{"compound": "Sr2AsAt", "space_group": "R-3m", "method": "r²SCAN", "lattice parameter a [Å]": 4.645, "lattice constant c [Å]": 24.08, "volumetric mass density [g/cc]": 5.094, "nearest-neighbor distance averaged over all atoms [Å]": 3.233, "mean As–neighbor distance (6 nearest neighbors) [Å]": 3.097}